Computed values

Crystal & Space group & System & Theory & Remark & Result & experimental value \\
\hline
wurtzite GaN & - & Si-on-N substitution & G0W0 from r2SCAN + r2SCAN relaxation energies & the host's gap may be too narrow; not converged with the cell's size; not checked against measurements & transition level above valence band (0/-1) 1.87 eV & GaN (P63mc): defect level above the valence band = 224 meV (for Si, acceptor on N site, low concentration) \\
H adsorbed on free-standing monolayer 1T-ZrS$_2$ & - & - & HSE06 hybrid DFT & a shallow level, mostly set by the cell's size; depends on the cell's size; such values missed their lab check & transition level above valence band (+1/0) 1.79 eV; transition level below conduction band (+1/0) 0.27 eV; transition level relative to the vacuum level (+1/0) -5.32 eV & - \\
O_Se point defect in unsupported puckered 2D SnSe & - & - & HSE06 hybrid DFT & the defect holds the carrier little better than the perfect sheet does; one charge is never the lowest in HSE06 (negative U); such values missed their lab check & transition level above valence band (0/-1) 1.66 eV; transition level below conduction band (0/-1) -0.06 eV; transition level relative to the vacuum level (0/-1) -3.12 eV & - \\
4H-SiC & - & Cl-on-C substitution complexed with a vacant C site, on the quasi-cubic site of C and the quasi-cubic site of C, net spin 0 μB at charge +3 and 1 μB at charge +2, in a metastable form at charge +3 & r2SCAN meta-GGA & this method missed its lab check & transition level above valence band (+3/+2) 0.55 eV; transition level below conduction band (+3/+2) 2.06 eV & - \\
wurtzite BeO & P63mc & vacancy of Be, in its lowest form at each charge & DD-r2SCAN & not checked against measurements & transition level above valence band (-1/-2) 3.63 eV; pressure coefficient of the transition level's height above the valence band (-1/-2) 10 meV/GPa; pressure coefficient of the transition level's depth below the conduction band (-1/-2) 40 meV/GPa & - \\
m-HfO$_2$ & - & As-on-O substitution, on the O site with 4 Hf neighbours at a mean 2.20 Å, net spin 0 μB at charge +5 and 1 μB at charge +4, in a metastable form at charge +5 & HISS & it has rearranged away from the named sites; one charge is never the lowest (negative U); an unsure charge correction; this method missed its lab check & transition level above valence band (+5/+4) 2.05 eV; transition level below conduction band (+5/+4) 4.53 eV & - \\
c-In$_2$O$_3$ & - & O self-interstitial, in its lowest form at each charge & r2SCAN meta-GGA & not checked against measurements & transition level above valence band (+1/0) 0.33 eV; pressure coefficient of the transition level's height above the valence band (+1/0) -9 meV/GPa; pressure coefficient of the transition level's depth below the conduction band (+1/0) 42 meV/GPa & - \\
C_S point defect in unsupported puckered 2D GeS & - & - & HSE06 hybrid DFT & the defect holds the carrier little better than the perfect sheet does; an unsure charge correction; a charge is only barely stable; such values missed their lab check & transition level above valence band (+2/+1) -0.53 eV; transition level below conduction band (+2/+1) 2.99 eV; transition level relative to the vacuum level (+2/+1) -6.12 eV & - \\
cubic GaAs & - & interstitial N atom & DD-RSH-CAM & a lower state may be missing; spin-orbit coupling matters here, and is left out; this method missed its lab check & transition level above valence band (+1/0) 0.17 eV; transition level below conduction band (+1/0) 1.41 eV; transition level above valence band (0/-1) 0.87 eV; transition level below conduction band (0/-1) 0.70 eV & - \\
an extra Cu atom in hydrogenated amorphous silicon carbide (SiC:H) with 42% H & - & mean over cells' lowest sites & PBEsol on r2SCAN geometries & not checked against measurements; the glass is a bond-switching model & transition level above valence band (+1/0) 1.01 eV; transition level above valence band (0/-1) 1.28 eV & - \\
2H-MoSe$_2$ & - & Ge-on-Se substitution & DD-RSH-CAM & - & transition level above valence band (0/-1) 0.51 eV; transition level below conduction band (0/-1) 0.87 eV; transition level above valence band (-1/-2) 1.04 eV; transition level below conduction band (-1/-2) 0.34 eV & - \\
O2 on S's site in free-standing monolayer 1T-HfS2 & - & - & rev-vdW-DF2 & depends on the cell's size; one charge is never the lowest in HSE06 (negative U); such values missed their lab check & transition level above valence band (0/-1) 1.18 eV; transition level below conduction band (0/-1) 0.04 eV; transition level relative to the vacuum level (0/-1) -5.34 eV & - \\